r2SCAN ΔSCF predicts that the H interstitial paired with a substitutional Cl impurity at the O site in monoclinic ZrO₂ (space group P2₁/c) (charge 0, on the O site with 3 Zr at 2.05 to 2.16 Å, atom: Zr with 6 O at 2.05 to 2.35 Å, 1 H at 2.14 Å and 1 Cl at 2.77 Å, 2.1 Å from the defect) (remark: such values missed their lab check, which had only other elements) has a ΔBE(Zr 3d) vs. defect-free bulk of 0.16 eV, an initial-state contribution to the Zr 3d core-level shift relative to the perfect crystal of 0.33 eV and a final-state relaxation contribution to the Zr 3d BE shift from the perfect-lattice value of -0.17 eV.
HSE06 ΔSCF on r2SCAN geometries predicts that a vacancy on the O sublattice in HfZrO₄ (space group Pc) (polar orthorhombic phase, Hf and Zr in alternate (001) planes, charge 0, on the O site with 2 Hf at 2.12 to 2.24 Å and 2 Zr at 2.15 to 2.26 Å, atom: Zr with 6 O at 2.05 to 2.24 Å, 2.1 Å from the defect) (remark: such values missed their lab check, which had only other elements) has a ΔBE(Zr 3d) vs. defect-free bulk of -1.25 eV.